Mg2Pd3Ag in Cmmm was studied in DFT-r2SCAN, where its energy of formation equals -0.5 eV/atom.
Within r2SCAN+U, LiBaNiF6 in Cc is found to have an energy of formation of -3.0 eV/atom.
Hf2Ni3CuAl2 in P3m1 was studied in DFT-r2SCAN, where its energy of formation equals -0.6 eV/atom.
Within r2SCAN+rVV10, Ge2SiF8 in C2/m is found to have an energy of formation of -2.7 eV/atom.